First-principles data

Calculations on VTeO4Cl (space group P21) with r²SCAN+D4 yield a magnetization M of 0.00 μB per atom.
Calculations on Ca17 Cu1 Mo5 O36 Re1 (space group P1) with HSE yield a calculated band gap of 1.80 eV.
With HSE, we obtain for Hf3 O12 Sc4 (space group R-3) a calculated minimum vertical gap between the valence and conduction bands of 6.02 eV, a D_calc of 6.86 g/cm^3 and an energy relative to competing phases of 16 meV per atom.
Calculations on NiAs-type CrSb (space group P63/mmc) with r²SCAN+rVV10 yield a rigidity modulus of 51 GPa and a Young's modulus of 126 GPa.